ordered In<sub>0.25</sub>Ga<sub>0.5</sub>Al<sub>0.25</sub>Sb (I-4) was studied in hybrid DFT (HSE06), where its min. optical phonon freq. at Γ (imag. as negative) equals 56.38 cm-1.

Within MACE-MPA-0 (machine-learned potential), La<sub>2</sub>LuScO<sub>6</sub> (P-6m2) is found to have a min. optical phonon freq. at Γ (imag. as negative) of 66.79 cm-1.